{"compound": "wurtzite aluminum nitride", "space_group": "No. 186", "system": "hafnium dopant on an aluminum site neighboring a calcium dopant on an aluminum site, charge +1, spin 1/2, about C1 symmetry, nucleus: Al with 4 N at 1.85 to 1.94 Å, 1.94 Å from the atom with the most spin", "method": "r²SCAN on HSE06 geometries", "remark": "the isotropic part lacks core polarization", "isotropic component of the aluminum-27 hyperfine interaction [MHz]": -20.0, "²⁷Al anisotropic hyperfine constant b (A∥ = a + 2b) [MHz]": 0.66}